Calculated properties

[DFT (r2SCAN)] ordered MnGa0.5Al0.5Sn [#99]: unit-cell parameter a = 4.230 Å, cell length c = 6.229 Å, density = 6.614 g/cm3, mean nearest-neighbor separation = 2.692 Å
[DFT (PBEsol)] MgCu2-type Al2La: electronic DOS in a window of about ±0.2 eV centered on the Fermi energy = 0.645 states/eV per atom